Calculated properties

DFT (r2SCAN) gives LaPt2CuZn (space group I-4m2) a states at the Fermi level of 0.43 per eV per atom.

DFT (r2SCAN) predicts that Mg5Au4Al (space group No. 123) has a states at the Fermi level of 0.30 per eV per atom.

DFT (r2SCAN) gives MnNiCuGa (space group No. 216) a states at the Fermi level of 0.43 per eV per atom.

DFT (r2SCAN) predicts that Ce2Ni3ZnSi4 (space group No. 115) has a states at the Fermi level of 0.68 per eV per atom.

DFT (r2SCAN) predicts that La3Zn2As6 (space group No. 12) has a states at the Fermi level of 0.10 per eV per atom.

DFT (r2SCAN) gives Ca2FeIr3Ge4 (space group P-4m2) a states at the Fermi level of 0.51 per eV per atom.

DFT (r2SCAN) gives Ca4MgTa3N8 (space group No. 166) a states at the Fermi level of 0.13 per eV per atom.

DFT (r2SCAN) gives La3Zn4Al2 (space group No. 12) a states at the Fermi level of 0.56 per eV per atom.